With r2SCAN meta-GGA, we obtain for LiN3·H2O (P6_3/mcm) a non-SOC r2SCAN band gap of 4.14 eV.

Calculations on ordered Ba0.8Ca0.2Cl2 (R-3m) with r2SCAN meta-GGA yield a non-SOC r2SCAN band gap of 5.62 eV.

With r2SCAN meta-GGA, we obtain for MgAl2B28 (magnesium aluminum boride) (Cm) a non-SOC r2SCAN band gap of 0.61 eV.

With r2SCAN meta-GGA, we obtain for LiAcCd2O4 (lithium actinium cadmium oxide) (Cmcm) a non-SOC r2SCAN band gap of 1.92 eV.

With r2SCAN meta-GGA, we obtain for AlPTe4 (P-42c) a non-SOC r2SCAN band gap of 0.68 eV.

With r2SCAN meta-GGA, we obtain for Cs4SrCl6 (cesium strontium chloride) (R-3c) a non-SOC r2SCAN band gap of 5.74 eV.

With r2SCAN meta-GGA, we obtain for C11H9Cl2N3O (P-1) a non-SOC r2SCAN band gap of 3.48 eV.

Calculations on BeGaF5 (beryllium gallium fluoride) (C2/c) with r2SCAN meta-GGA yield a non-SOC r2SCAN band gap of 7.40 eV.